First-principles data

Within HSE06 ΔSCF on r2SCAN+rVV10 geometries, a surface F atom (bonded to Hf; 1.7 Å below the adsorbate-free surface's top heavy atom) beside intact adsorbed AsH3 on F-terminated amorphous HfO<sub>2</sub> (6.7 F nm⁻²) (coverage 0.84 × 10¹⁴ cm⁻²) (remark: its lab check passed, but had no case like this; one small patch, and a learned potential made the glass; the surface is metastable, as it has a lower form; a bond of the surface opens) is found to have a binding energy E<sub>b</sub> of the fluorine 1s level with respect to the vacuum level of the surface without adsorbates (calibrated to one measured line) of 690.30 eV.